First-principles data

Compound, Symmetry, Functional, Mean atomic volume [Å³ per atom]
half-Heusler TiNiGe, F-43m, DFT (LDA), 14.3